* BaVMoO6 [C2]: r2SCAN+U net spin moment 0.11 μB/atom
* La9YSn2 [P4/mmm]: DFT (r2SCAN) net spin moment 0.00 μB/atom
* orthorhombic WV14Nb [Cmmm, no. 65]: DFT (r2SCAN) net spin moment 0.00 μB/atom
* tetragonal Cu4BaO4 [P4/nbm, no. 125]: DFT (r2SCAN) net spin moment 0.22 μB/atom
* cubic NiNa6I8 [Fm-3m, no. 225]: r2SCAN+U+rVV10 net spin moment 0.00 μB/atom
* cubic GaFe4Sb12 [Im-3, no. 204]: DFT (r2SCAN) net spin moment 0.00 μB/atom
* monoclinic Al2V2Nb [C2/m, no. 12]: DFT (r2SCAN) net spin moment 0.00 μB/atom
* hexagonal BaK3I4 [P6_3/mmc, no. 194]: r2SCAN+rVV10 net spin moment 0.12 μB/atom
* orthorhombic lithium hexafluoroferrate: r2SCAN+U net spin moment 0.50 μB/atom
* trigonal EuAs2O6 [P-31m, no. 162]: DFT (r2SCAN) net spin moment 0.77 μB/atom
* monoclinic URb2CsCl6 [P2_1/c, no. 14]: r2SCAN+U net spin moment 0.30 μB/atom
* trigonal MoZrPaO6 [P-31c, no. 163]: r2SCAN+U net spin moment 0.00 μB/atom
* tetragonal W2VTa5 [I4/mmm, no. 139]: DFT (r2SCAN) net spin moment 0.00 μB/atom
* Y5Ir2O12 [C2/m]: DFT (r2SCAN) net spin moment 0.00 μB/atom
* orthorhombic Mn2MgPbF8 [Cmmm, no. 65]: r2SCAN+U net spin moment 0.00 μB/atom
* trigonal Fe8TaSc3 [P3m1, no. 156]: DFT (r2SCAN) net spin moment 1.19 μB/atom
* MnPd9Ag2 [P4/mmm]: DFT (r2SCAN) net spin moment 0.52 μB/atom
* cubic CuFeZrHf [F-43m, no. 216]: DFT (r2SCAN) net spin moment 0.08 μB/atom
* Cr5Rh6As [Immm]: DFT (r2SCAN) net spin moment 0.00 μB/atom
* NaNpO2(CO3) [Pmn21]: DFT (r2SCAN) net spin moment 0.25 μB/atom
* tetragonal YEuLi2F8 [I-4, no. 82]: DFT (r2SCAN) net spin moment 0.50 μB/atom
* orthorhombic Fe10HfLa [Pmmm, no. 47]: DFT (r2SCAN) net spin moment 1.97 μB/atom
* hexagonal TlZnCe [P6_3/mmc, no. 194]: DFT (r2SCAN) net spin moment 0.00 μB/atom
* orthorhombic Rh3Ni3Hf2 [Pmmm, no. 47]: DFT (r2SCAN) net spin moment 0.23 μB/atom
* trigonal Mo2PuKO8 [P-3m1, no. 164]: r2SCAN+U net spin moment 0.42 μB/atom
* rhombohedral Ta3P6TeO24 [R3, no. 146]: DFT (r2SCAN) net spin moment 0.03 μB/atom
* monoclinic TiCaKCl6 [C2/c, no. 15]: r2SCAN+U+rVV10 net spin moment 0.11 μB/atom
* cubic IrFeTiGe [F-43m, no. 216]: DFT (r2SCAN) net spin moment 0.00 μB/atom
* cubic Au2Sc6CO [Fm-3m, no. 225]: DFT (r2SCAN) net spin moment 0.17 μB/atom
* La3GaSn2 [Pnma]: DFT (r2SCAN) net spin moment 0.00 μB/atom
* tetragonal CoHf4Si [P4/mcc, no. 124]: DFT (r2SCAN) net spin moment 0.00 μB/atom
* cubic FeNi2Ge [F-43m, no. 216]: DFT (r2SCAN) net spin moment 0.80 μB/atom